Computed values

MgMnRhPt (space group No. 216) by GGA-PBEsol => volume per atom 14 Å^3/atom
YHfPt4Ga2 (space group P-6m2), (11-20) surface, 10.7 Å film by r2SCAN+SOC => density of states N(E) averaged over approximately E_F ± 0.2 eV 0.563 states/eV per atom
HfPdAs (10-10) surface (space group No. 189), film 11.5 angstroms in thickness by GGA-PBEsol => work function 3.8 eV
Ga5P3As2 (space group C2), (100) surface, 17.5 Å film by DFT-LDA (remark: doubtful: it includes the strain energy of another functional's geometry) => γ_surf 1.3 J m-2
BaMnFeAs2 (space group I-4m2), (100) surface, 5.9 Å film by HSE03 => work function 3.3 eV
K2PbSSe (space group No. 11) by HSE06 hybrid DFT => volume per atom 37 Å^3/atom
CaPdIn (space group No. 157), Au_{Pd} (next to 3 Ca and 6 In), 1 out of 9 by HSE06 hybrid DFT => substitution energy 0.5 eV
Sc6As2S (110) surface (space group No. 12), film 14.1 angstroms in thickness by HSE06 hybrid DFT => work function 3.4 eV
Pt4SSe5Te2 (space group No. 1), V_{Pt}^× (site 1 of 4), 24-atom host supercell by rev-vdW-DF2 => density of states N(E) averaged over approximately E_F ± 0.4 eV 0.329 states/eV per atom
Nb2Co3Cu (space group No. 166), Co_{Nb}^×, 24-atom host supercell by HSE06 hybrid DFT => spin polarisation near the Fermi level 13.00 %, highest spin magnetic moment among all atomic sites 2.078 μB
Y2Sc2CdIn11 (space group No. 8), long dopant–dopant distance by HISS => density of states N(E) averaged over approximately E_F ± 0.4 eV 0.353 states/eV per atom
Pd7InSb2 (space group No. 139) by optB88-vdW (remark: doubtful: it includes the strain energy of another functional's geometry) => E_form -0.3 eV/atom